Simulation summary

Zr12Ir2Te3Se [P-6] by PBEsol → density of states N(E) averaged over approximately E_F ± 0.4 eV 0.697 states/eV per atom, ΔH_mix relative to Zr₆IrTe₂ (P-62m) and Zr₆IrSe₂ (P-62m) 5.165 meV per atom
LiH2N [C2/c], sheet, 2 layers by r²SCAN+D3(BJ) → conduction-band effective mass 0.60 m_0
LaCuHf₂N₄ [Cmcm, orthorhombic], S dopant on a N site (S_N) (next to 4 Hf), 1 in every 16 substituted by HSE06 → ΔE_sub 0.22 eV
SrMgLaIn [P4mm], (110) surface, 13.9 Å film by r²SCAN → density of states N(E) averaged over approximately E_F ± 0.2 eV 0.839 states/eV per atom
Cu₇Sn [Fm-3m, cubic], neutral antisite Cu on the Sn sublattice (Cu_Sn), 32-atom simulation cell, Sn-rich chemical potentials by BLYP (remark: doubtful: it includes the strain energy of another functional's geometry) → formation energy -1.79 eV
ilmenite NiTiO3 [R-3], K substituting for Ti, 1 in 8 by HSE06 (remark: not the ground state; doubtful) → theoretical width of the largest electronic gap close to E_F 1.917 eV
Rb₃Na₂AuSb₂ [R-3m, rhombohedral], Sn dopant on a Sb site (Sn_Sb), 1 in every 8 substituted by mBEEF → theoretical width of the largest electronic gap close to E_F 0.843 eV, theoretical electronic gap between occupied and empty levels 0.000 eV
CsSiTe3 [Cc], neutral Si vacancy (site 1 of 2), 40-atom cell, from the pure elements by r²SCAN → formation energy 1.35 eV
SrAu4Zn6 [P-6m2], neutral Zn vacancy (11-fold site), 33-atom cell by r²SCAN+D3(BJ)-ATM → density of states N(E) averaged over approximately E_F ± 0.4 eV 0.331 states/eV per atom
Co₃Cu₂ [R-3m, rhombohedral] by r²SCAN → length of lattice vector a 2.476 Å, c-axis lattice parameter 31.27 Å, theoretical density 9.118 g/cm^3, average nearest-neighbor distance ⟨d_NN⟩ 2.454 Å, minimum distance between any two atoms 2.421 Å
Cu3Au-type TiIr₃, Lu dopant on a Ti site (Lu_Ti), 1 in every 8 substituted by SCAN → density of states N(E) averaged over approximately E_F ± 0.4 eV 0.740 states/eV per atom
Y6Cu6TeSe2 [P-62m] by LDA (remark: doubtful: it includes the strain energy of another functional's geometry) → E_f -0.78 eV atom⁻¹
In₅Ga₃Te₄Se₄ [Cm, monoclinic], 2D sheet, 1-layer slab by r²SCAN+D3(BJ) → direction-averaged hole mass m_h (harmonic mean) 0.804 m_0
Co₃Cu(11-20) slab [R-3m, rhombohedral], d_slab = 6.1 Å by HISS (remark: doubtful: the cells may be in different spin or electronic states, so their differences needn't come from the stated change) → density of states N(E) averaged over approximately E_F ± 0.2 eV 0.168 states/eV per atom, spin polarization P close to the Fermi level 24.53 %, highest spin magnetic moment among all atomic sites 2.274 μB
Y2ZnAl [P4/mmm], (110) surface, 10.0 Å film by WC (remark: doubtful: it includes the strain energy of another functional's geometry) → surface energy 1.39 J m-2
BiVO₄ [Pnna, orthorhombic], W dopant on a vanadium site (W_V), 1 in every 8 substituted by PBEsol → cell spin magnetic moment 1 μB, highest spin magnetic moment among all atomic sites 0.304 μB
K₂CdGeSe₂S₂ [C2, monoclinic] by HSE06 → cell volume per atom 26.9 A^3/atom
Nb₂VMo [Fm-3m, cubic] by HSE06 → density of states N(E) averaged over approximately E_F ± 0.2 eV 1.073 states/eV per atom, ⟨v_F⟩ 5.853 10⁵ m/s
K₂NiCl₄(001) slab [I4/mmm, tetragonal], d_slab = 15.0 Å by PBEsol (remark: doubtful) → WF 3.93 eV
NbRh₂Zn(100) slab [I4/mmm, tetragonal], d_slab = 4.0 Å by HISS (remark: doubtful: it includes the strain energy of another functional's geometry) → surface energy 2.45 J m-2
Ta₃Nb₈(001) slab [C2/m, monoclinic], d_slab = 18.6 Å by HSE12 (remark: doubtful: it includes the strain energy of another functional's geometry) → surface energy 2.74 J m-2
Y₃As₂Bi [P-3m1, trigonal] by WC → density of states N(E) averaged over approximately E_F ± 0.4 eV 0.212 states/eV per atom
MgTaRh₂(100) slab [I4/mmm, tetragonal], d_slab = 4.2 Å by HSE06 → theoretical E_gap 0.00 eV
ordered Hf₀.₂₅Zr₀.₇₅O₂ [P422, tetragonal] by HSE06 → cell volume per atom 11.0 A^3/atom
VWSn [I4/mmm, tetragonal] by PBEsol → C33 227.8 GPa, C44 66.27 GPa, Poisson's ratio (Voigt–Reuss–Hill average) 0.319, aggregate compressional wave velocity V_P 4.656 km/s, transverse sound velocity v_t of the polycrystalline aggregate 2.402 km/s, elastic Debye temperature θ_D 307.9 K
La3Pt2NiZn3 [P-62m], neutral Pt vacancy, 27-atom cell, from the pure elements by r²SCAN → formation energy 2.29 eV
FePt₂Ni [C2/m, monoclinic] by HLE17 → density of states N(E) averaged over approximately E_F ± 0.4 eV 0.856 states/eV per atom, spin polarization P close to the Fermi level -69.19 %, highest spin magnetic moment among all atomic sites 3.304 μB
Mg₃CrN₄ [Pmn2₁, orthorhombic], C dopant on a N site (C_N) (site 2 of 3), 1 in every 16 substituted by HSE06 → length of lattice vector a 6.534 Å, b 5.664 Å, c-axis lattice parameter 5.201 Å, d_avg (doped site to nearest atom) 1.746 Å, volume change per atom 1.110 %
EuAu₂Ge₂ [I4/mmm, tetragonal], neutral Eu vacancy (V_Eu), 25-atom supercell, elemental reference states by r²SCAN (remark: doubtful: it includes the strain energy of another functional's geometry) → formation energy 3.87 eV
PdIn₂(111) slab [Fm-3m, cubic], d_slab = 18.3 Å by HISS (remark: doubtful: it includes the strain energy of another functional's geometry) → surface energy 0.86 J m-2
Fr₂Ni₃Te₄(110) slab [Fmmm, orthorhombic], d_slab = 11.4 Å by PET-MAD-S 1.6 (machine-learned potential) → surface energy 0.54 J m-2
Mg₃Zr [P4/mmm, tetragonal], neutral Zr vacancy (V_Zr), 48-atom supercell by HSE06 → density of states N(E) averaged over approximately E_F ± 0.4 eV 0.529 states/eV per atom